Calculated properties

Ba3OTe2 [P4/nmm], wavelength: 248, thickness: 2000, diameter: 80, bias: 5, gap: HSE06, bands: semilocal / HSE06, with r2SCAN's spin-orbit correction / calculated band gap in the photodiode: 2.26 eV
BaIn2I6 [R3] / HSE06, with r2SCAN's spin-orbit correction / calculated band gap in the photodiode: 2.96 eV